When Rb2CeBr8 (C2/m) is calculated with r²SCAN+rVV10 shifted to the HSE06 gap, the computed onset–gap separation (E_onset − E_gap) is 0.20 eV, the direct absorption onset at α = 10 μm⁻¹ is 2.91 eV, the direct-transition absorption coefficient α(589 nm) is 0.00 per μm and the ideal solar conversion efficiency of a 0.5 micron thick PV cell without phonon-assisted absorption is 13.1 %.